{"compound": "gas-phase dissociative ionization e⁻ + GaH3(OMe2) → GaH3⁺ (as loosely held pieces) + Me2O + 2 e⁻", "method": "CCSD(T)//ωB97X-D3(BJ)", "remark": "not checked against measurements", "thermochemical reaction threshold ΔE(0 K) [eV]": 10.98}
{"compound": "C–O bond cleavage in chemisorbed CO, leaving C and O adatoms on Ru(0001)", "method": "harmonic transition-state theory on rev-vdW-DF2", "remark": "this method missed its lab check on barriers", "log10(k_f/s⁻¹) at 200 °C": -8.7, "log10(k_f/s⁻¹) at 300 °C": -5.1, "log10(k_f/s⁻¹) at 400 °C": -2.5, "log₁₀(k_−1/s⁻¹), reverse step, per site with θ = 1 for each reacting adsorbate, T = 300 °C": -6.1, "log10 of the reactive sticking probability at 300 °C": -3.4}
{"compound": "AlMeCl2 adsorbed on bare RuAl(110)", "system": "coverage 1.00 per nm², intact", "method": "r2SCAN+rVV10", "remark": "at best metastable, as a reacted form is lower in r2SCAN+rVV10", "shortest bond from adsorbate Al to surface Al [angstrom]": 2.73, "shortest bond from adsorbate Al to surface Ru [angstrom]": 2.68, "shortest bond from adsorbate Cl to surface Ru [angstrom]": 2.55, "largest Al-Cl bond length change, adsorbed minus free molecule [angstrom]": 0.132, "largest Al-C bond length change, adsorbed minus free molecule [angstrom]": 0.030, "largest C-H bond length change, adsorbed minus free molecule [angstrom]": 0.004}
{"compound": "Ni₂Si", "space_group": "#62", "system": "H hopping between interstitial positions, no tunneling, in the fastest direction, along [010], under 1 bar of H2, as if the solution stayed dilute and no compound formed", "method": "r2SCAN + harmonic transition-state theory", "remark": "not checked against measurements; reaching this path from the most stable site may cost more", "log₁₀[Φ/(atoms m⁻¹ s⁻¹)] at 100 °C": 0.0, "log₁₀[Φ/(atoms m⁻¹ s⁻¹)] at 400 °C": 8.7, "log₁₀[Φ/(atoms m⁻¹ s⁻¹)] at 800 °C": 12.7}
{"compound": "MoI₄···SiH₄ precursor complex on the gas-phase oxidative-addition pathway to MoH(SiH₃)I₄", "system": "triplet", "method": "ωB97M-V//ωB97X-D3(BJ)", "remark": "not checked against measurements", "enthalpy relative to the separated reactants at 298 K [kJ/mol]": -4.9}
{"compound": "Ta", "space_group": "Im-3m", "system": "Mo on Ta's site at the top of the slip by 1/2[1-11] on (110)", "method": "RPBE on r2SCAN geometries", "remark": "not checked against measurements", "segregation energy at the site closest to the fault plane (negative = bound) [eV]": 0.199, "segregation energy at the lowest-energy site near the fault (negative = bound) [eV]": 0.003}
{"compound": "non-crystalline In–Ga–Zn oxide with [In]:[Ga]:[Zn] = 3:1:2", "system": "O atom (bonded to 2 In and 1 Ga; 3.98 Å from the defect) at interstitial H (charge -1; as a hydroxyl; nearest metals Zn at 2.3 Å, Ga at 2.4 Å, Zn at 2.7 Å, In at 2.8 Å and Ga at 2.8 Å)", "method": "HSE06 on r2SCAN geometries", "remark": "such values missed their lab check; a learned potential made the glass; it may ionize in a larger cell; metals trap two of the electrons, and in HSE06 such forms are almost never as stable as charge +1; includes a lasting rearrangement of the glass", "¹⁷O C_Q [MHz]": 5.91}
{"compound": "reaction Rh(CH3C(O)CC(CH3)O)(acac)2* → Rh(acac)2* + CH3C(O)CC(CH3)O* on Al/Rh-terminated RhAl(110)", "system": "acac: acetylacetonate", "method": "optB88-vdW//rev-vdW-DF2", "remark": "this method puts whole depositions too far uphill; the surface itself rearranges; close to its periodic image, so may depend on the cell's size", "Δ_rE for separately adsorbed species [eV]": 0.13}